Simulation summary

single Ta_Al defect 2.9 Å beneath the Al-terminated NiAl(100) surface by r2SCAN+rVV10 on rescaled rev-vdW-DF2 geometries (remark: the same calculation in rev-vdW-DF2 missed its lab check on pure metals; the clean slab may be magnetic) → energy to replace one aluminum atom with tantalum using the elemental solids as reservoirs 1.46 eV
bismuth in place of an tungsten atom in amorphous W$_{64}$B$_{20}$N$_{16}$, mean over sites by PBEsol on r2SCAN geometries (remark: not checked against measurements; a learned potential made the glass) → substitutional formation energy referenced to bulk Bi and bulk W 4.07 eV
Nb in place of one Si atom 5.1 Å below the Si-terminated C49-TiSi2(021) surface, axes a < c < b by r2SCAN+rVV10 on rescaled rev-vdW-DF2 geometries (remark: the same calculation in rev-vdW-DF2 missed its lab check on pure metals; the real surface would probably be partly covered by its own adatoms) → energy to replace one silicon atom with niobium using the elemental solids as reservoirs 2.22 eV
boron in place of an zirconium atom in amorphous Zr$_{41}$Si$_{11}$N$_{48}$, mean over sites by r2SCAN meta-GGA (remark: not checked against measurements; a learned potential made the glass) → substitutional formation energy referenced to bulk B and bulk Zr 2.51 eV
RuAl(110) slab with one Br atom substituted at the Ru site 2.1 Å below its Al/Ru-terminated surface by RPBE on rescaled rev-vdW-DF2 geometries (remark: the same calculation in rev-vdW-DF2 missed its lab check on pure metals) → formation energy of substitutional Br on the Ru site relative to HBr(g) − 1/2 H$_2$(g) and Ru(s) 3.70 eV, segregation energy relative to the equivalent site 4.2 Å below the surface (negative if this site is favored) -0.34 eV
hydrogen replacing one aluminum atom in the outermost layer of the (110) surface of RhAl terminated by aluminum and rhodium, H sits at the side of the vacancy, whose formation is included by r2SCAN+rVV10 on rescaled rev-vdW-DF2 geometries (remark: the same calculation in rev-vdW-DF2 missed its lab check on pure metals) → substitution energy of H for Al, H from gaseous ½ H$_2$, Al returned to solid Al 2.55 eV, segregation energy relative to the equivalent site 4.3 Å below the surface (negative if this site is favored) -0.44 eV
Rh in place of one Si atom 4.1 Å below the Si-terminated NbSi2(10-12) surface by RPBE on rescaled rev-vdW-DF2 geometries (remark: the same calculation in rev-vdW-DF2 missed its lab check on pure metals) → energy to replace one silicon atom with rhodium using the elemental solids as reservoirs 1.31 eV
Zn in place of one Si atom 0.7 Å below the Si/Ti-terminated TiSi(210) surface, axes b < c < a by RPBE on rescaled rev-vdW-DF2 geometries (remark: the same calculation in rev-vdW-DF2 missed its lab check on pure metals; run without spin, though it may be magnetic) → energy to replace one silicon atom with zinc using the elemental solids as reservoirs 1.43 eV, segregation energy relative to the equivalent site 5.0 Å below the surface (negative if this site is favored) 0.24 eV
Sn in place of one Si atom 4.5 Å below the Si-terminated hexagonal MoSi2(10-11) surface by BEEF-vdW on rescaled rev-vdW-DF2 geometries (remark: the same calculation in rev-vdW-DF2 missed its lab check on pure metals) → ΔE$_{sub}$ for host + α-Sn(s) → Sn-substituted host + Si(s) 2.20 eV
Zr_Pt in PtSi(011) (Si-terminated, site depth 1.0 Å), axes b < a < c by rev-vdW-DF2 (remark: this method missed its lab check on pure metals) → energy to replace one platinum atom with zirconium using the elemental solids as reservoirs 0.40 eV, segregation energy relative to the equivalent site 4.0 Å below the surface (negative if this site is favored) -0.15 eV
boron in place of an zirconium atom in amorphous Ni$_{50}$Zr$_{50}$, mean over sites by PBEsol on r2SCAN geometries (remark: not checked against measurements; a learned potential made the glass; only 2 sites gave a value) → substitutional formation energy referenced to bulk B and bulk Zr 0.24 eV
Ru in place of one Ta atom 3.7 Å below the N-terminated ε-TaN(10-11) surface by r2SCAN+rVV10 on rescaled rev-vdW-DF2 geometries (remark: the same calculation in rev-vdW-DF2 missed its lab check on pure metals) → energy to replace one tantalum atom with ruthenium using the elemental solids as reservoirs 4.47 eV
sodium in place of an tantalum atom in amorphous Ir$_{45}$Ta$_{55}$, mean over sites by r2SCAN meta-GGA (remark: not checked against measurements; a learned potential made the glass; only 2 sites gave a value) → substitutional formation energy referenced to bulk Na and bulk Ta 3.17 eV
gallium in place of an molybdenum atom in amorphous Mo$_2$C, mean over sites by r2SCAN meta-GGA (remark: not checked against measurements; a learned potential made the glass) → substitutional formation energy referenced to bulk Ga and bulk Mo 0.39 eV
substitutional Co at a site 2.1 Å below the Cu(111) surface by BEEF-vdW on rescaled rev-vdW-DF2 geometries (remark: the same calculation in rev-vdW-DF2 missed its lab check on pure metals; its moment differs between functionals, so its structure may too; a lower magnetic state may have been missed) → formation energy of substitutional Co with respect to elemental solid Cu and ferromagnetic bulk Co 0.66 eV
Zr on Hf's site in amorphous Hf41Si11N48, mean over sites by RPBE on r2SCAN geometries (remark: not checked against measurements; a learned potential made the glass) → substitutional formation energy referenced to bulk Zr and bulk Hf -0.09 eV